Simulation summary

| crystal | space group | system | method | remark | result |
|---|---|---|---|---|---|
| orthorhombic TaCoRuPt | Pmmm | 99Ru Mössbauer spectrum | r2SCAN | - | δIS (Ru, rel. to Ru metal) -0.13 mm/s; quadrupole coupling eQV_zz at the Ru site 0.45 mm/s; EFG tensor eigenvalue Vzz for Ru 5.86 ×10²¹ V/m²; asymmetry parameter of the electric field gradient at Ru 0.68 |
| Hf2Ni3Pt3 | Pmmm | - | r2SCAN | metallic, and in good metals electrons carry most of the heat | K/G 2.12; longitudinal elastic wave velocity (vl) 4.77 km/s; transverse speed of sound 2.57 km/s; average speed of sound 2.86 km/s; ΘD 350 K; amorphous limit of the lattice thermal conductivity 0.93 W/(m·K) |
| monoclinic Ti3CO3 | P21/m | - | r2SCAN | - | B0 167 GPa |
| cubic Rb2NaCrCl6 | Fm-3m | - | r2SCAN+U+rVV10 | - | EFG tensor eigenvalue Vzz for Rb 0.00 ×10²¹ V/m²; EFG tensor eigenvalue Vzz for Na 0.00 ×10²¹ V/m²; EFG tensor eigenvalue Vzz for Cr 0.00 ×10²¹ V/m²; EFG tensor eigenvalue Vzz for Cl 11.9 ×10²¹ V/m²; asymmetry parameter of the electric field gradient at Cl 0.00; magnitude of the Cl quadrupole coupling constant 23.5 MHz |
| NaEuTiNbO6F | Imma | - | r2SCAN | - | electron effective mass along the a axis 3.9 m_e; effective electron mass in the c direction 8.5 m_e; electron effective mass along [010] 13 m_e |
| tetragonal TaNi9Al2 | P4/mmm | - | r2SCAN | - | density of states at the Fermi level 0.46 per eV per atom |
| triclinic C7H19Cl2CuN3 | P-1 | - | r2SCAN+rVV10 | - | mean N Bader volume 10.7 Å³; mean H Bader volume 5.7 Å³; mean Cu Bader volume 11.7 Å³; mean C Bader volume 7.9 Å³; mean Cl Bader volume 32.8 Å³ |
| orthorhombic Na3Am2(BO3)3 | Amm2 | - | r2SCAN | - | magnetization M 0.0 μB/atom |
| triclinic C14H11NO2 | P-1 | - | r2SCAN+rVV10 | - | EFG tensor eigenvalue Vzz for N -9.55 ×10²¹ V/m²; asymmetry parameter of the electric field gradient at N 0.30; magnitude of the N quadrupole coupling constant 4.72 MHz; highest N NQR frequency 3.90 MHz |
| Lu2RuB6 | Pbam | - | r2SCAN | - | orbital-resolved DOS at EF for Lu 5d (eV⁻¹ per Lu atom) 0.19; orbital-resolved DOS at EF for Lu 4f (eV⁻¹ per Lu atom) 0.003; orbital-resolved DOS at EF for Ru 4d (eV⁻¹ per Ru atom) 0.17; orbital-resolved DOS at EF for B 2p (eV⁻¹ per B atom) 0.038 |
| Ag2Zn5Ga | I4mm | - | r2SCAN | - | Re(ε) at 633 nm -31; ε2 at 633 nm 24 |
| monoclinic C4HBr2NO2 | P21/c | - | r2SCAN+rVV10 | - | 2p-projected electron count per C site in the occupied bands 2.2; mean energy of the filled carbon 2p states measured from the valence band edge -5.82 eV; 1s-projected electron count per H site in the occupied bands 0.5; mean energy of the filled hydrogen 1s states measured from the valence band edge -8.49 eV; 2p-projected electron count per O site in the occupied bands 4.6; mean energy of the filled oxygen 2p states measured from the valence band edge -3.75 eV |
| orthorhombic BaNi5P3 | Cmcm | - | r2SCAN | - | 5p-projected electron count per Ba site in the occupied bands 6.0; normalized first moment of the occupied Ba 5p projected density of states about EF -13.15 eV; 3d-projected electron count per Ni site in the occupied bands 8.9; normalized first moment of the occupied Ni 3d projected density of states about EF -2.33 eV; 3p-projected electron count per P site in the occupied bands 4.0; normalized first moment of the occupied P 3p projected density of states about EF -4.83 eV |
| Ra2GdPaO6 | Fm-3m | - | r2SCAN | - | formation energy relative to the convex hull 0.0 meV atom⁻¹; energy of cohesion 6.57 eV atom⁻¹; density 8.75 g/cm3; formation energy with SOC -3.540 eV atom⁻¹ |
| YBiCu2O2Se2 | P4mm | - | r2SCAN shifted to the HSE06 gap + SOC | - | calculated E_onset − Eg 0.05 eV; lowest photon energy with direct absorption coefficient α_dir ≥ 10 μm⁻¹ 1.97 eV; direct-transition absorption coefficient α(589 nm) 13 per μm; ideal solar conversion efficiency of a 0.5 micron thick PV cell without phonon-assisted absorption 31.2 % |
| Mg4Sb2N | I4/mmm | - | r2SCAN | - | orbital-resolved DOS at EF for Sb 5s (eV⁻¹ per Sb atom) 0.008; orbital-resolved DOS at EF for Sb 5p (eV⁻¹ per Sb atom) 1.20; orbital-resolved DOS at EF for N 2p (eV⁻¹ per N atom) 0.27 |
| orthorhombic Ru6Al5P | Immm | - | r2SCAN | - | stiffness coefficient c11 396 GPa; stiffness coefficient c12 153 GPa; stiffness coefficient c13 149 GPa; stiffness coefficient c22 388 GPa; stiffness coefficient c23 146 GPa; stiffness coefficient c33 395 GPa |
| triclinic RbNpI2Br6 | P-1 | - | r2SCAN+rVV10 | - | shortest Np–Br distance 2.67 Å; I–I nearest-neighbor distance 2.74 Å; shortest Rb–Br distance 3.52 Å |
| orthorhombic Sr2InTiS5 | Cmc21 | - | HSE06 | - | calculated energy band gap 2.4 eV |
| orthorhombic Y2NiRhGa4 | Amm2 | - | r2SCAN | - | imaginary part of the interband dielectric function at 0.5 eV 71; imaginary part of the interband dielectric function at 0.75 eV 31; imaginary part of the interband dielectric function at 1 eV 24; imaginary part of the interband dielectric function at 1.25 eV 21; imaginary part of the interband dielectric function at 1.5 eV 22; imaginary part of the interband dielectric function at 2 eV 21 |
| monoclinic CaLaAuTe3 | P21/m | - | r2SCAN+rVV10 | - | stiffness coefficient c11 51.8 GPa; stiffness coefficient c12 25.5 GPa; stiffness coefficient c13 31.3 GPa; stiffness coefficient c22 83.2 GPa; stiffness coefficient c23 24.3 GPa; stiffness coefficient c33 57.3 GPa |
| tetragonal Y4Ag | I4/mmm | - | r2SCAN | - | d ln μ/d ln V of the magnetic moment μ 0.05; hydrostatic bulk modulus 46.0 GPa |
| hexagonal LaTaSi3 | P63/mmc | - | r2SCAN | - | magnitude of the Ta quadrupole coupling constant 1352 MHz; highest Ta NQR frequency 290 MHz; EFG tensor eigenvalue Vzz for Si 1.65 ×10²¹ V/m²; asymmetry parameter of the electric field gradient at Si 0.65 |
| rhombohedral Na2AgInI6 | R3 | - | r2SCAN+rVV10 | - | mean Na Bader volume 9.9 Å³; mean Ag Bader volume 27.1 Å³; mean In Bader volume 18.0 Å³; mean I Bader volume 49.5 Å³ |
| monoclinic CoTi6N3 | P21/m | - | r2SCAN | - | (ρλ)_max (worst transport axis) 48.7 ×10⁻¹⁶ Ω m² |
| trigonal SrInMoF6 | P-31c | - | r2SCAN+U | - | average Sr Bader charge 1.74 e; average In Bader charge 0.98 e; average Mo Bader charge 2.15 e; average F Bader charge -0.81 e |
| cubic ordered Ta0.5Nb0.5 | Fd-3m | - | r2SCAN | - | 5d-projected electron count per Ta site in the occupied bands 4.0; normalized first moment of the occupied Ta 5d projected density of states about EF -1.64 eV; 4d-projected electron count per Nb site in the occupied bands 4.3; normalized first moment of the occupied Nb 4d projected density of states about EF -1.68 eV |
| monoclinic Ac2BiH3 | C2/m | - | r2SCAN | - | electron effective mass in a direction tilted 11 degrees from the c axis 0.32 m_e; conduction-band effective mass 11° off the bc-plane normal 0.63 m_e; electron effective mass along [010] 0.64 m_e |
| orthorhombic PdPt2AuO6 | Cmmm | - | r2SCAN | - | 2p-projected electron count per O site in the occupied bands 4.9; normalized first moment of the occupied O 2p projected density of states about EF -5.02 eV |
| orthorhombic AuF | Pnma | - | r2SCAN+rVV10 | - | imaginary part of the interband dielectric function at 3 eV 12; imaginary part of the interband dielectric function at 5 eV 3.5 |
| LaAgAu4 | F-43m | - | r2SCAN | - | imaginary part of the interband dielectric function at 0.5 eV 104; imaginary part of the interband dielectric function at 0.75 eV 54; imaginary part of the interband dielectric function at 1 eV 21; imaginary part of the interband dielectric function at 1.25 eV 22; imaginary part of the interband dielectric function at 1.5 eV 22; imaginary part of the interband dielectric function at 2 eV 15 |
| orthorhombic Cs2HgCl | Cmcm | - | r2SCAN+rVV10 | - | DOS(EF) (with SOC) 0.53 per eV per atom |